First-principles data

Ca2In2S5 [P-3m1], -0.8% biaxial strain in the (0001) plane by r2SCAN+D3(BJ) => strain energy per atom 1.013 meV atom⁻¹, mean in-plane stress (negative in compression) -0.824 GPa
CuInTe2 [I-42d], -3% uniaxial strain along [100] by WC => strain energy per atom 2.665 meV atom⁻¹, applied uniaxial stress (σ > 0 for tension) -0.885 GPa
orthorhombic strontium tin oxide [Imma, #74], +4.5% shear deformation between [001] and [100] by LDA => strain energy per atom 3.297 meV atom⁻¹, τ 1.992 GPa
AcScTeO6 [P312], +1% uniaxial strain along [0001] by revTPSS => strain energy per atom 0.355 meV atom⁻¹, applied uniaxial stress (σ > 0 for tension) 1.060 GPa
Co4P4SeS3 [R3], +2.4% biaxial strain in the (10-10) plane, other dimensions held by MACE-MPA-0+D3(BJ) (machine-learned potential) => strain energy per atom 18.14 meV atom⁻¹, mean in-plane stress (negative in compression) 8.499 GPa
indium monophosphide, uniaxially strained by +0.8% along [110] by r2SCAN+D3(BJ)-ATM => strain energy per atom 0.469 meV atom⁻¹, applied uniaxial stress (σ > 0 for tension) 0.734 GPa
MgTe [F-43m], +0.8% biaxial strain in the (001) plane by r²SCAN => strain energy per atom 0.501 meV atom⁻¹, mean in-plane stress (negative in compression) 0.299 GPa
M-type lutetium orthotantalate, uniaxially strained by -1.5% along [001] by optPBE-vdW => strain energy per atom 2.415 meV atom⁻¹, applied uniaxial stress (σ > 0 for tension) -4.024 GPa
trigonal Si₃Ge₂Sn [P3m1, #156], -2.4% axial strain along [0001] at fixed cross-section by GFN1-xTB (tight binding) => strain energy per atom 6.405 meV atom⁻¹, applied uniaxial stress (σ > 0 for tension) -3.502 GPa
rhombohedral germanium carbide [R3̄m, #166], ε_biax = -1.5% in the (0001) plane by r²SCAN => strain energy per atom 8.503 meV atom⁻¹, mean in-plane stress (negative in compression) -7.435 GPa
trigonal In₃Ga₅Se₅S₃ [P3m1, #156], under biaxial strain of +1.5% in the (0001) plane, other dimensions fixed by rVV10 => strain energy per atom 3.626 meV atom⁻¹, mean in-plane stress (negative in compression) 1.424 GPa
La6IrO12 [R-3], +2.4% uniaxial strain along [0001], other dimensions held by MACE-MPA-0+D3(BJ) (machine-learned potential) => strain energy per atom 4.939 meV atom⁻¹, applied uniaxial stress (σ > 0 for tension) 3.959 GPa
hexagonal SrMgAl₄ [P6/mmm, #191], +2% axial strain along [112̄0] at fixed cross-section by r²SCAN (remark: doubtful: the k-mesh, or the interpolation on it, may be too coarse) => strain energy per atom 2.028 meV atom⁻¹, applied uniaxial stress (σ > 0 for tension) 1.394 GPa
Mg2NiN2 [C2/m], +3% biaxial strain in the (001) plane, other dimensions held by PET-MAD-S 1.6 (machine-learned potential) => strain energy per atom 17.75 meV atom⁻¹, mean in-plane stress (negative in compression) 7.442 GPa
tetragonal ordered Hf₀.₅Zr₀.₅O₂ [I4̄m2, #119], under biaxial strain of +1.5% in the (001) plane, other dimensions fixed by r²SCAN => strain energy per atom 8.493 meV atom⁻¹, mean in-plane stress (negative in compression) 6.536 GPa
Pb2O3 [P21/c], +1% uniaxial strain along [100] by GGA-PBEsol => strain energy per atom 0.529 meV atom⁻¹, applied uniaxial stress (σ > 0 for tension) 1.092 GPa
tetragonal Al₃As₂Sb [I4̄m2, #119], ε_biax = -4.5% in the (001) plane by PET-OMat-S (machine-learned potential) => strain energy per atom 33.53 meV atom⁻¹, mean in-plane stress (negative in compression) -4.878 GPa
tetragonal Cs₂SeI₄ [I4/mmm, #139], ε_biax = -2.4% in the (001) plane by WC => strain energy per atom 2.681 meV atom⁻¹, mean in-plane stress (negative in compression) -0.356 GPa
orthorhombic ordered AlP₀.₇₅As₀.₂₅ [Amm2, #38], ε_biax = -1.5% in the (010) plane by r²SCAN => strain energy per atom 5.503 meV atom⁻¹, mean in-plane stress (negative in compression) -2.810 GPa
hcp Al [P63/mmc], -0.8% uniaxial strain along [0001] by SevenNet-0 (machine-learned potential) => strain energy per atom 0.167 meV atom⁻¹, applied uniaxial stress (σ > 0 for tension) -0.408 GPa
rhombohedral ordered In₀.₇₅Ga₀.₂₅Se [R3m, #160], ε_biax = +1.5% in the (0001) plane by rVV10 => strain energy per atom 2.935 meV atom⁻¹, mean in-plane stress (negative in compression) 1.044 GPa
wurtzite zinc(II) sulfide [P6₃mc, #186], ε_biax = +1% in the (101̄0) plane by vdW-DF2 => strain energy per atom 1.362 meV atom⁻¹, mean in-plane stress (negative in compression) 1.101 GPa
triclinic Cu₂HgBrCl₂I [P1, #1], ε_biax = +1.6% in the (001) plane by GGA-PBEsol => strain energy per atom 0.924 meV atom⁻¹, mean in-plane stress (negative in compression) 0.343 GPa
trigonal MgCd₃S₃Se [P3m1, #156], ε_biax = -1.2% in the (0001) plane by WC => strain energy per atom 1.952 meV atom⁻¹, mean in-plane stress (negative in compression) -1.044 GPa